Simulation summary

Task: estimate the r2SCAN+D4 result for Bi₂GeTe₄ (R3̄m) (element: Te, face: (1 1 0)).
Answer: energy of a vacancy of Te in a face 0.65 eV